Computed values

| compound | functional | remark | E_m of the Zr–vacancy complex on Al sites, ∥ [001] [eV] | E_m of the Zr–vacancy complex on Al sites, ∥ [1-20] [eV] | energy barrier for Zr interstitial or interstitialcy migration along [001] [eV] |
|---|---|---|---|---|---|
| grain boundary diffusion of Zr along the Σ5 (210)[001] symmetric tilt grain boundary in fcc Al | RPBE | the same calculation in r2SCAN missed its lab check | 0.90 | 1.13 | 1.11 |